Computed values

[PET-OMat-S (machine-learned potential)] HgCd4Te5 in Imm2: lowest optical phonon at the zone centre (negative if imaginary) = 22.35 cm⁻¹
[PBEsol] Mo3Nb2 in C2/m: lowest optical phonon at the zone centre (negative if imaginary) = 150.8 cm⁻¹
[MACE-MPA-0 (machine-learned potential)] Ni2Cu3 in C2/m: lowest optical phonon at the zone centre (negative if imaginary) = 157.3 cm⁻¹
[SevenNet-0 (machine-learned potential)] CsKSe in F-43m: lowest optical phonon at the zone centre (negative if imaginary) = 69.79 cm⁻¹
[PBEsol] CrTiC2 in R-3m: lowest optical phonon at the zone centre (negative if imaginary) = 178.9 cm⁻¹
[MACE-MPA-0 (machine-learned potential)] PtCoGeSi in Pmc21: lowest optical phonon at the zone centre (negative if imaginary) = 82.60 cm⁻¹
[PBE] Bi2GaIn in P42/nmc: lowest optical phonon at the zone centre (negative if imaginary) = 23.98 cm⁻¹
[MACE-MPA-0 (machine-learned potential)] SnCuAg2 in Pm: lowest optical phonon at the zone centre (negative if imaginary) = 42.11 cm⁻¹
[SevenNet-l3i5 (machine-learned potential)] Ge3SSeTe in P3m1 (remark: doubtful: it relaxed to a cell whose proportions differ from the given one's by over 8%): lowest optical phonon at the zone centre (negative if imaginary) = 33.49 cm⁻¹
[PBEsol] Ga3In2As5 in C2: lowest optical phonon at the zone centre (negative if imaginary) = 67.21 cm⁻¹
[PET-MAD-S 1.6+D3(BJ) (machine-learned potential)] TiSn4S10 in C2/m: lowest optical phonon at the zone centre (negative if imaginary) = -26.83 cm⁻¹
[PET-OMat-S (machine-learned potential)] Ti3Cr2N5 in C2/m: lowest optical phonon at the zone centre (negative if imaginary) = 108.4 cm⁻¹
[PET-OMAD-S (machine-learned potential)] NbTaN in P3m1: lowest optical phonon at the zone centre (negative if imaginary) = 102.5 cm⁻¹
[PET-OMat-S (machine-learned potential)] TiTaGe2Si2 in C2: lowest optical phonon at the zone centre (negative if imaginary) = 115.7 cm⁻¹
[PET-OMat-S (machine-learned potential)] Sc2YN3 in P-3m1: lowest optical phonon at the zone centre (negative if imaginary) = 144.0 cm⁻¹
[PBEsol] PtIrGeSi in Pmc21: lowest optical phonon at the zone centre (negative if imaginary) = 53.93 cm⁻¹
[PET-OMat-S (machine-learned potential)] NiPdGeSi in Pmn21: lowest optical phonon at the zone centre (negative if imaginary) = 94.40 cm⁻¹
[MACE-MPA-0 (machine-learned potential)] Sn3STe2 in P-3m1: lowest optical phonon at the zone centre (negative if imaginary) = -33.36 cm⁻¹
[PBE] InAgAu3 in P3m1: lowest optical phonon at the zone centre (negative if imaginary) = 48.27 cm⁻¹
[PET-MAD-S 1.6 (machine-learned potential)] MoW2GeSi5 in Fmm2: lowest optical phonon at the zone centre (negative if imaginary) = 143.8 cm⁻¹
[PET-OMAD-S+D3(BJ) (machine-learned potential)] Mo2WS2Se4 in Cm: lowest optical phonon at the zone centre (negative if imaginary) = 97.83 cm⁻¹
[EAM (force field)] NiFe4 in I4/mmm: lowest optical phonon at the zone centre (negative if imaginary) = 187.3 cm⁻¹
[LDA] MoSeTe in P63mc: lowest optical phonon at the zone centre (negative if imaginary) = 27.04 cm⁻¹
[PET-OMAD-S (machine-learned potential)] ZrSiC2 in R3m: lowest optical phonon at the zone centre (negative if imaginary) = 141.6 cm⁻¹